Computed values

With DFT-r2SCAN, we obtain for Ga2Te5 (digallium pentatelluride) (space group I4/m) ((001) in-plane biaxial strain of -2.4%) a strain energy per atom of 5.230 meV per atom and an average in-plane stress (tensile positive) of -1.097 GPa. Calculations on Cd3STe2 (space group P63mc) with DFT-PBEsol yield a lowest optical-branch frequency at the BZ center (negative for an imaginary mode) of 18.27 cm-1, a direction-averaged lattice contribution to the thermal conductivity at 300 K of 3.032 W/m-K, a phonon thermal conductivity κph in the plane normal to c at 300 K of 3.200 W/m-K, a c-axis lattice thermal conductivity at 300 K of 2.695 W/m-K and an orientation-averaged phonon thermal conductivity at 300 K for isotopically pure material of 3.064 W/m-K. With DFT-PBEsol, we obtain for HfTa2N (space group P4/nmm) (at 4 GPa) a lowest optical-branch frequency at the BZ center (negative for an imaginary mode) of 72.48 cm-1. Calculations on Rb2TlInO4 (space group P2/m) (+2% biaxial strain in the (010) plane) with r2SCAN+D3(BJ)-ATM yield a calculated energy gap of 1.65 eV.